β-silicon carbide, Be atom occupying a Si lattice site (Be_Si), net charge: -1, unpaired electrons: 1, free-carrier scattering omitted / PBEsol (partly with r2SCAN force constants) + T-matrix and Boltzmann transport (remark: the same calculation in r2SCAN missed its lab check on dopants that give free carriers; the defect's scattering is probably a little low; leaves out scattering by the defect's spin or reorientation; may not be converged in the phonon mesh; from a small supercell, whose images affect the defect strongly; sensitive to a small gap between the defect's levels) / lattice contribution to the thermal conductivity at 300 K with 1 × 10¹⁷ defects per cm³: 482 W m-1 K-1 / κ_L at 300 K with 1 × 10¹⁸ defects/cm³: 478 W m-1 K-1 / phonon thermal conductivity at 300 K and a defect density of 1 × 10¹⁹ cm⁻³: 437 W m-1 K-1 / phononic thermal conductivity at 300 K with 1 × 10²⁰ defects per cubic centimeter: 278 W m-1 K-1 / κ_lat(300 K) at a defect concentration of 1×10²¹ cm⁻³: 115 W m-1 K-1